DFT results

| Formula | System | Functional | Nearest-neighbour distance dNN of B (neighbour: Al), charge +1 [Å] | Boron displacement from the lattice site in the +1 charge state [Å] |
|---|---|---|---|---|
| zinc-blende aluminum phosphide | B substituting for P | HSE | 2.15 | 0.52 |